According to rev-vdW-DF2, Sc3Ru2Al in P4/mmm, No. 123 (remark: doubtful: it includes the strain energy of another functional's geometry) has an enthalpy of formation of -0.6 eV per atom.

At the r²SCAN level, CdHg3Ge2Te8 in C2, No. 5 shows an enthalpy of formation of -0.2 eV per atom.